compound & symmetry & system & functional & valley factor of the electrons \\
\hline
zinc-blende AlAs & F-43m & carriers: electrons & PBEsol, with HSE06's band energies & 3.5 \\
GaIrLiTa & F$\bar{4}$3m, No. 216 & carriers: electrons & PBEsol, with HSE06's band energies & 3.0 \\